DFT results

r2SCAN with HSE06 band edges predicts that Pr on Cu's site in CuGaSeS (I212121) (remark: further charges may be stable; 4f levels left out) has a (0/2+) transition level above the valence band of 1.29 eV and a (0/2+) transition level below the conduction band of 0.45 eV.

r2SCAN with HSE06 band edges gives Mg incorporated on the Ga sublattice (Mg_Ga) in defect chalcopyrite ZnGa2S4 (I-4, No. 82) (Wyckoff position 2b at (0, 0, 0.5)) (remark: further charges may be stable) a spectral width of the emission at room temperature (e⁻ capture, initial q = 0) of 0.43 eV.